Calculated properties

formula; space group; case; method; remark; result
diffusion of the pair of substitutional P and a vacancy on Ni sites along the (110) twin boundary in MnP-type NiSi; -; -; r²SCAN; "not checked against measurements; a path might leave an antisite behind"; "ΔE_m ([001]) 2.12 eV; ΔE_m ([1-10]) 2.12 eV"
RhSi; Pnma; Ru diffusion by exchange with a vacancy, on Rh's site, paired with a vacancy of Rh, axes b < a < c; RPBE on r2SCAN geometries; "not checked against measurements; activation energies built on it missed their lab check"; "migration barrier E_m (∥ [010]) 2.63 eV; upper-bound migration barrier for diffusion in the (001) plane 2.76 eV; upper-bound activation energy for migration in three dimensions 3.40 eV; energy of the highest solute–vacancy exchange transition state above the lowest-energy solute–vacancy pair 2.63 eV"
diffusion of the pair of substitutional Ag and a vacancy on Al sites in bulk CsCl-type IrAl; -; -; RPBE; not checked against measurements; migration energy barrier 2.47 eV
CMo2; Pbcn; interstitial Li (Li_{i}) diffusion, axes a < c < b; optB86b-vdW on r2SCAN geometries; not checked against measurements; "3D migration barrier 1.50 eV; transition-state solution energy of Li, highest saddle, vs. elemental bulk Li 4.38 eV"
diffusion of the O vacancy along the (011) twin boundary in monoclinic HfO2; -; charge +2; r²SCAN; "this method missed its lab check; no finite-size charge correction; the two grains differ in potential"; "ΔE_m ([100]) 1.77 eV; migration activation energy in-plane, at right angles to [100] 1.84 eV; excess migration barrier over bulk for the easiest direction 0.96 eV"
Ni2Si; Pnma; interstitial Mn (Mn_{i}) diffusion, axes b < a < c; r²SCAN; not checked against measurements; "migration barrier E_m (∥ [010]) 1.03 eV; 3D migration barrier 1.25 eV; transition-state solution energy of Mn, highest saddle, vs. elemental bulk Mn 4.40 eV"
Pt; Fm-3m; Zn migration by the vacancy mechanism, path: the lowest for long-range travel, on Pt's site, paired with a vacancy of Pt; RPBE; -; E_m 1.16 eV
diffusion of the pair of substitutional Cl and a vacancy on Si sites along the (103)[010] symmetric tilt grain boundary in C11b MoSi2; -; -; RPBE; not checked against measurements; "ΔE_m ([010]) 2.15 eV; ΔE_m ([-301]) 2.58 eV; excess migration barrier over bulk for the easiest direction 0.78 eV; migration barrier in the easiest direction minus the bulk's, plus the segregation energy -0.69 eV"
NV2; P-31m; Bi diffusion by exchange with a vacancy, on V's site, paired with a vacancy of V; RPBE on r2SCAN geometries; "not checked against measurements; activation energies built on it missed their lab check"; "migration barrier within the (001) plane 3.53 eV; upper-bound activation energy for migration in three dimensions 3.76 eV; energy of the highest solute–vacancy exchange transition state above the lowest-energy solute–vacancy pair 2.81 eV"
ZrC; Fm-3m; Ti migration by the interstitial mechanism; PBEsol on r2SCAN geometries; not checked against measurements; "3D migration barrier 1.58 eV; transition-state solution energy of Ti, highest saddle, vs. elemental bulk Ti 7.83 eV"
MgO; -; interstitial Pd (Pd_{i}) diffusion, path: the lowest for long-range travel, charge +2; GGA-PBEsol; not checked against measurements; "E_m 1.01 eV; volume of migration, defined as +∂E_m/∂p -0.6 Å3; lowest slope of migration energy vs. tensile biaxial strain in the (001) plane among hop orientations -32 meV/%; dE_m/dε for in-plane biaxial strain, (001) plane (ε > 0 in tension, max. over orientations) 28 meV/%; minimum strain derivative of the migration barrier over orientations, uniaxial stress along [110] (tensile strain positive) -19 meV/%; upper limit over orientations of the slope of hopping barrier versus tensile strain, uniaxial loading along [110] 32 meV/%"
Si2Ti; Fddd; Sb diffusion by exchange with a vacancy, on Si's site, paired with a vacancy of Si, axes a < b < c; PBEsol on r2SCAN geometries; "not checked against measurements; activation energies built on it missed their lab check"; "migration barrier within the (001) plane 1.05 eV; upper-bound activation energy for migration in three dimensions 1.12 eV; energy of the highest solute–vacancy exchange transition state above the lowest-energy solute–vacancy pair 0.84 eV"
zinc-blende SZn; -; interstitial Pd (Pd_{i}) diffusion, path: the lowest for long-range travel, charge 0; r²SCAN; not checked against measurements; "E_m 0.38 eV; volume of migration, defined as +∂E_m/∂p 4.5 Å3; lowest slope of migration energy vs. tensile biaxial strain in the (001) plane among hop orientations -19 meV/%; dE_m/dε for in-plane biaxial strain, (001) plane (ε > 0 in tension, max. over orientations) -16 meV/%; minimum strain derivative of the migration barrier over orientations, uniaxial stress along [110] (tensile strain positive) -21 meV/%; upper limit over orientations of the slope of hopping barrier versus tensile strain, uniaxial loading along [110] 4 meV/%"
Nb; Im-3m; interstitial Rh (Rh_{i}) diffusion; r²SCAN; "not checked against measurements; activation energies built on it missed their lab check"; 3D migration barrier 0.10 eV
zinc-blende AsB; -; interstitial Ni (Ni_{i}) diffusion, path: the lowest for long-range travel, charge 0; GGA-PBEsol; not checked against measurements; "E_m 1.04 eV; volume of migration, defined as +∂E_m/∂p 0.7 Å3; strain derivative of the migration barrier for biaxial strain in the (001) plane (tensile positive) -9 meV/%; minimum strain derivative of the migration barrier over orientations, uniaxial stress along [110] (tensile strain positive) -5 meV/%; upper limit over orientations of the slope of hopping barrier versus tensile strain, uniaxial loading along [110] -5 meV/%"
B2Ta; P6/mmm; Cd diffusion by exchange with a vacancy, on Ta's site, paired with a vacancy of Ta; PBEsol on r2SCAN geometries; "not checked against measurements; a structure wasn't relaxed in its final electronic state; activation energies built on it missed their lab check"; "migration barrier within the (001) plane 6.25 eV; upper-bound activation energy for migration in three dimensions 8.44 eV; energy of the highest solute–vacancy exchange transition state above the lowest-energy solute–vacancy pair 0.65 eV"
CoSi2; Fm-3m; Hf diffusion by exchange with a vacancy, starting from Hf on Co's site and a vacancy of Co, whose lowest pair has Hf moved to Si's site; RPBE on r2SCAN geometries; "not checked against measurements; a structure wasn't relaxed in its final electronic state; an upper bound; activation energies built on it missed their lab check"; "3D migration barrier 2.75 eV; energy of the highest solute–vacancy exchange transition state above the lowest-energy solute–vacancy pair 1.91 eV"
alpha-Ti; -; Ti-vacancy-assisted migration of Ti-site Mn, path: the lowest for long-range travel within one plane; GGA-PBEsol; -; E_m 0.57 eV
Pd2Si; P-62m; Cd diffusion by exchange with a vacancy, on Pd's site, paired with a vacancy of Pd; PBEsol on r2SCAN geometries; "not checked against measurements; activation energies built on it missed their lab check"; "migration barrier within the (001) plane 1.40 eV; upper-bound activation energy for migration in three dimensions 1.60 eV; energy of the highest solute–vacancy exchange transition state above the lowest-energy solute–vacancy pair 0.33 eV"
CW2; P-31m; Os diffusion by exchange with a vacancy, on W's site, paired with a vacancy of W; RPBE on r2SCAN geometries; "not checked against measurements; activation energies built on it missed their lab check"; "migration barrier E_m (∥ [001]) 2.88 eV; upper-bound activation energy for migration in three dimensions 3.08 eV; energy of the highest solute–vacancy exchange transition state above the lowest-energy solute–vacancy pair 2.54 eV"
vacancy-mediated diffusion of substitutional S paired with a vacancy on the Rh sublattice along the Σ3 (112)[1-10] symmetric tilt boundary of CsCl-type RhAl; -; -; GGA-PBEsol; "not checked against measurements; a path might leave an antisite behind"; "ΔE_m ([11-1]) 4.03 eV; excess migration barrier over bulk for the easiest direction 0.32 eV; migration barrier in the easiest direction minus the bulk's, plus the segregation energy -1.39 eV"
diffusion of the interstitial N along the Σ7 (321)[-111] symmetric tilt grain boundary in CsCl-type NiAl; -; -; RPBE; not checked against measurements; "ΔE_m ([-111]) 0.63 eV; ΔE_m ([1-45]) 1.42 eV; excess migration barrier over bulk for the easiest direction 0.23 eV; migration barrier in the easiest direction minus the bulk's, plus the segregation energy -0.79 eV"
CTa; Fm-3m; Sn diffusion by exchange with a vacancy, on Ta's site, paired with a vacancy of Ta; PBEsol on r2SCAN geometries; "not checked against measurements; activation energies built on it missed their lab check"; "3D migration barrier 5.42 eV; energy of the highest solute–vacancy exchange transition state above the lowest-energy solute–vacancy pair 2.00 eV"
Si adatom on the Si termination of C49-ZrSi2(110); -; top atoms shifted to the lowest form found in the cut's own cell; GGA-PBEsol; "the same calculation in r2SCAN missed its lab check on pure metals' adatoms; its lowest form is Si vacancy plus 2 × Si adatom; may not be converged with the cell's size; a lower path may exist; this form of the face wouldn't be stable in equilibrium"; "migration energy E_m for motion along [001] 0.86 eV; transition state energy E_TS along [001] with the unreconstructed defect as the energy zero 0.54 eV"